Simulation summary

An H atom (neighbours Zn at 1.68 Å (which has 3 O), Zn at 1.71 Å (3 O); nearest O at 2.60 and 2.87 Å) at an O vacancy holding one H (charge +1; as H on metal; the missing O was bonded to 2 Ga and 2 Zn; nearest metals Zn at 1.8 Å, Zn at 2.0 Å, Ga at 2.5 Å, Zn at 3.0 Å and Ga at 3.0 Å) in amorphous oxide of Ga and Zn in the atomic ratio 1:1 was studied in HSE06 on r2SCAN geometries (remark: such values missed their lab check, which had only other elements; a learned potential made the glass), where its electric quadrupole coupling constant C_Q of the ²H nucleus equals 0.063 MHz and its η (EFG) equals 0.38.
the reaction 2 PtCl2(CO)2(g) + 2 SiH2I2(g) → Pt2Si(s) + SiCl4(g) + 4 CO(g) + 2 H2(g) + 2 I2(g) was studied in RPBE//rev-vdW-DF2 (remark: this method missed its lab check, putting depositions too far uphill), where its ΔE<sub>el</sub> for the reaction equals 0.20 eV, its Δ<sub>r</sub>G at 200 °C, p<sub>i</sub> = 1 bar for every gas equals -2.86 eV, its Δ<sub>r</sub>G at 300 °C, p<sub>i</sub> = 1 bar for every gas equals -3.44 eV and its Δ<sub>r</sub>G at 400 °C, p<sub>i</sub> = 1 bar for every gas equals -4.00 eV.
the reaction 1/2 [NiCl2]2(g) + 5/6 Si3H8(g) → NiSi2(s) + 1/2 SiCl4(g) + 10/3 H2(g) was studied in optB88-vdW//rev-vdW-DF2 (remark: this method missed its lab check, putting depositions too far uphill), where its ΔE<sub>el</sub> for the reaction equals -3.65 eV, its Δ<sub>r</sub>G at 200 °C, p<sub>i</sub> = 1 bar for every gas equals -4.65 eV, its Δ<sub>r</sub>G at 300 °C, p<sub>i</sub> = 1 bar for every gas equals -4.82 eV and its Δ<sub>r</sub>G at 400 °C, p<sub>i</sub> = 1 bar for every gas equals -5.01 eV.
Cu(hfac)2 adsorbed on Al-terminated θ-CuAl2(001) (hfac: hexafluoroacetylacetonate) was studied in RPBE//rev-vdW-DF2 (remark: the same calculation in rev-vdW-DF2 missed its lab check on binding energies), where its harmonic-oscillator adsorption free energy at 10 Pa, 200 °C equals -1.76 eV, its harmonic-oscillator adsorption free energy at 10 Pa, 300 °C equals -1.43 eV and its harmonic-oscillator adsorption free energy at 10 Pa, 400 °C equals -1.10 eV.
The H–S complex (H<sub>i</sub>–S<sub>O</sub>) in α-quartz SiO<sub>2</sub> (charge state -1, C1 symmetry) was studied in RPBE at r2SCAN's lattice, where its H-Si bond distance at the defect site equals 1.487 Å.
Within ωB97M-V//ωB97X-D3(BJ), the gas-phase dissociative electron attachment e⁻ + Hf(EtCp)(NMe2)2 → Hf(NMe2)2 + EtCp⁻ (remark: not checked against measurements) is found to have a thermochemical threshold E<sub>th</sub>(0 K) of 2.51 eV.
MoOCl4 adsorbed on a full inhibitor layer of ethanol (bound by EtOH → C2H5O* + ½ H2; 6.7 per nm²) on bare TiN(100) (1.78 nm² cell) was studied in rev-vdW-DF2//r2SCAN+rVV10 (remark: not checked against measurements; the adsorbed precursor is ionized, so this holds only at about one per cell), where its molecular E<sub>ads</sub>, negative for exothermic adsorption equals -1.41 eV.
Within PBEsol on rescaled r2SCAN geometries, a free-standing (100) slab, 0.92 nm thick, of cubic ZrN (Fm-3m) (4 monolayers, 300 K, transport along [001]) (remark: not checked against measurements) is found to have a ballistic conductance per unit width for a Fermi level shift of -0.2 eV of 10.0 G₀/nm, a ballistic conductance per unit width for a Fermi level shift of -0.1 eV of 11.0 G₀/nm, a ballistic conductance per unit width for a Fermi level shift of +0.1 eV of 11.9 G₀/nm and a ballistic conductance per unit width for a Fermi level shift of +0.2 eV of 12.5 G₀/nm.
Within r2SCAN, the F–vacancy complex (F<sub>i</sub>–V<sub>Ge</sub>) in zinc-blende SiGe (ordered alloy, total magnetic moment 2 μB for q = -1 and 1 μB for q = -2) (remark: the spin is unsure; one charge would lose its carrier to a band; this method missed its lab check) is found to have a (−/2−) double acceptor level above the valence band of 0.81 eV and a (−/2−) double acceptor level below the conduction band of -0.04 eV.
The vacancy–B complex (VGa–BGa) in wurtzite GaN (P6<sub>3</sub>mc) (spin magnetic moments of 2 and 3 μB in charge states +1 and 0, respectively) was studied in r2SCAN (remark: the same atoms are lower as another defect; may be a broken-symmetry spin state; the spin is unsure; such values missed their lab check), where its PL FWHM (0 K, electron capture, initial charge +1) equals 0.32 eV.
Within r2SCAN, the S atom at the [1-100]-axis symmetric tilt grain boundary on the (11-21) plane of hcp Ru (solute at its minimum-energy site, area per solute 0.84 nm²) is found to have a distance from the S solute to the nearest Ru atom of 2.37 Å, a Q<sub>Bader</sub>(S solute) of -0.58 e and a Voronoi polyhedral volume of the S solute atom of 13.2 Å^3.
Within RPBE//rev-vdW-DF2, the splitting of surface-bound SiH<sub>2</sub>F into surface-bound SiH<sub>2</sub> and one fluorine adatom on the silicon/titanium-terminated (131) face of C54 TiSi<sub>2</sub> (a-axis shortest, c-axis longest) is found to have an E<sub>TS</sub> − E<sub>IS</sub>, with the adsorbed reactant as initial state of 0.11 eV.